1. 4H-SiC (space group P63mc), Cl on C's site next to interstitial F, on the hexagonal site of C, net spin 0 μB at charge 0 and 1 μB at charge -1, in a metastable form at charge 0: HISS (remark: this method missed its lab check) transition level above valence band (0/-1) 3.28 eV, transition level below conduction band (0/-1) 0.40 eV
2. Zn3MgSe4 (space group P-43m, No. 215), Pt_Zn center, alloy with an ordered atomic arrangement: hybrid DFT (HSE06) (remark: spin-orbit coupling matters here, and is left out; less sure for a partly filled d or f shell; a charge may not be stable; the host's gap may be too narrow) transition level above valence band (-1/-2) 2.46 eV, transition level below conduction band (-1/-2) 0.18 eV